| compound | theory | misfit strain for the best symmetry-preserving match to AlN(0001) [%] | MCIA on AlN(0001) (mismatch ≤ 2%) [Å²] | lattice mismatch strain with AlN(0001) for the best simple match that retains symmetry [%] | strain ε at the optimal simple lattice match with AlN(0001) [%] |
|---|---|---|---|---|---|
| alpha-ditantalum carbide | DFT-r2SCAN | 0.1 | 8 | 0.1 | 0.1 |